DFT results

| crystal | system | theory | remark | result |
|---|---|---|---|---|
| Si(100)(2×1) with two H atoms per dimer (one on each Si) | etch step (*Si)2(*SiH)Si• + Br2(g) → (*Si)2(*SiH)SiBr + Br(g) (the dangling bond taking Br from Br2), computational cell spanning 1.18 nm² in the surface plane | HSE06-D3(BJ)//r²SCAN+rVV10 | not checked against measurements; its electronic state is in doubt | desorption energy E_des of the volatile product 0.51 eV |
| (0001)-oriented β-Si3N4 covered by NH2 and NH species at respective areal densities of 6.0 and 6.0 per nm² | etch step (*N)2(*NH)SiCl + H2O(g) → (*N)2(*NH)Si(OH) + HCl(g) (H2O replacing Cl), computational cell spanning 1.50 nm² in the surface plane | HSE06-D3(BJ)//r²SCAN+rVV10 with a ωB97M-V cluster correction | not checked against measurements; a better way to the gas may need less | desorption energy E_des of the volatile product 0.18 eV |
| amorphous SiO2 with 4.1×10¹⁴ F atoms/cm² | etch step (*O)SiF3 + Cl(g) → *O• + SiClF3(g) (Cl• breaking the last Si-O back bond, from the Si side; once the site has reacted with 1 HF), Si site with initial d(Si–F) = 1.56, 1.56, 1.57 Å and d(Si–O) = 1.60 Å, 1.45 nm² supercell | ωB97M-V//r²SCAN+rVV10 | not checked against measurements; one patch of a glass that a learned potential made; one site of one small amorphous model; the surface is metastable, as it has a lower form | desorption energy of the volatile product 0.34 eV |
| hydroxylated α-Al2O3(0001) surface with 15.3 nm⁻² of bridging OH | reaction O-H* + Ta(NtBu)(NMe2)3 → O-Ta(NtBu)(NMe2)2* + HNMe2 (first ligand exchange), calculated in a cell of 1.37 square nanometers | rev-vdW-DF2//r²SCAN+rVV10 | not checked against measurements; includes a rearrangement after desorption; other bonds change too | E_des of the gas-phase product -1.12 eV |